[LDA+SOC] UGe3 [Pm-3m, cubic]: D(E) averaged from about 0.2 eV below to about 0.2 eV above EF = 1.294 states/eV per atom, mean Fermi velocity ⟨vF⟩ = 2.277 10⁵ m/s
[r2SCAN+SOC] Cs3K2AgSb2 [R-3m, rhombohedral], (11-20) surface plane, 9.3 Å thick (remark: doubtful: it includes the strain energy of another functional's geometry): surface energy γ = 0.33 J/m2
[HSE06] BaInO3 [Pm-3m, cubic], Vac(Ba)^0, supercell of 35 atoms: D(E) averaged from about 0.4 eV below to about 0.4 eV above EF = 0.780 states/eV per atom
[PBEsol] RhCo3Pt2 [P-3m1, trigonal], (10-10) surface plane, 4.6 Å thick: WF = 5.12 eV
[PET-OMat-S (machine-learned potential)] BaCaZnIn [F-43m], Na substituting for Ca, 1 in 8: substitution energy E_sub = 0.69 eV
[r2SCAN] Ta2Mo3CrN6 [C2/m]: a-axis lattice constant = 14.79 Å, lattice parameter b = 2.875 Å, length of lattice vector c = 5.655 Å, theoretical density = 10.86 g cm⁻³, average distance from each atom to its closest neighbor = 2.137 Å, angle β between the conventional lattice vectors a and c = 90.08 degrees
[PBEsol] Cs2UO4 [I4/mmm, tetragonal], (100) surface plane, 4.4 Å thick: surface energy γ = 0.46 J/m2
[r2SCAN+SOC] Pd2AuGa2 [P4/mbm, tetragonal]: D(E) averaged from about 0.2 eV below to about 0.2 eV above EF = 0.281 states/eV per atom
[r2SCAN] GaAl2PAs2 [Immm], (100) surface, 5.4 Å film: average distance from each atom to its closest neighbor = 2.517 Å, separation of the film's two opposite outermost atomic planes = 3.682 Å, shortest interatomic distance d_min = 2.419 Å
[optB88-vdW] HfTeSe4 [C2/m, monoclinic], two-dimensional crystal, 3-layer: conduction-band effective mass = 0.13 mₑ
[PBEsol] Mg3Ni2Ga [Fd-3m, cubic], Vac(Ga)^0, vs. pure elements, 24 atoms/cell: formation energy E_f = 2.79 eV
[HSE06] VRu3 [Pm-3m], (111) surface, 10.8 Å film (remark: doubtful: it includes the strain energy of another functional's geometry): surface energy γ = 2.41 J/m2
[HSE06] YPS [P4/nmm]: calculated E_gap = 0.00 eV
[HSE06+D3(BJ)] TaPtTe5 [P21/m, monoclinic], Ta(i)^0, vs. pure elements, 28 atoms/cell (remark: doubtful: it includes the strain energy of another functional's geometry): formation energy E_f = 1.91 eV
[HSE06] Pb2Cd2SnSe5 [R-3m, rhombohedral], (11-20) surface plane, 8.4 Å thick: calculated E_gap = 1.48 eV
[PBEsol] Ag3In [P63/mmc], (10-10) surface, 10.2 Å film (remark: doubtful): D(E) averaged from about 0.2 eV below to about 0.2 eV above EF = 0.311 states/eV per atom
[vdW-DF-cx] In8N3As5 [Pmm2, orthorhombic], In(As)^0 (site 2 of 3), vs. pure elements, 32 atoms/cell (remark: doubtful: it includes the strain energy of another functional's geometry): formation energy E_f = 1.79 eV
[PBEsol] BaAl2Ge2 [I4/mmm]: D(E) averaged from about 0.4 eV below to about 0.4 eV above EF = 0.248 states/eV per atom
[SCAN+rVV10] MnFe6Al5 [Cmmm, orthorhombic], (010) surface plane, 12.0 Å thick (remark: doubtful): D(E) averaged from about 0.2 eV below to about 0.2 eV above EF = 0.691 states/eV per atom, spin polarization ratio near the Fermi energy = -16.08 %, maximum spin magnetic moment on a single atom = 2.363 μ_B
[PBEsol] MgZrN2 [I41/amd, tetragonal], (101) surface plane, 8.0 Å thick: electron affinity χ = 2.76 eV
[r2SCAN] PtCuAl6 [P4/mmm, tetragonal], Ga(Al) (site 1 of 3), on 1 of 24 sublattice sites: D(E) averaged from about 0.4 eV below to about 0.4 eV above EF = 0.336 states/eV per atom
[PBEsol] Ti3Nb3Pt2 [R32, rhombohedral]: cell volume per atom = 16.1 Å³/atom
[PBEsol] Zn3Al2O6 [R3m], neutral Zn vacancy (site 2 of 3), 44-atom cell (remark: doubtful: the moment doesn't fit the electron count, so bands are partly filled on this k-mesh): calculated maximum gap around the Fermi energy = 1.889 eV, calculated occupied-unoccupied gap = 0.000 eV
[PET-OMAD-S (machine-learned potential)] HfNbAu [P4/nmm, tetragonal], Hf(Au)^0, vs. pure elements, 24 atoms/cell: formation energy E_f = 1.60 eV